monoclinic Ti2W2C3 [C2/m, #12]; r2SCAN; mean Ti–neighbor distance (5 nearest neighbors) 2.148 Å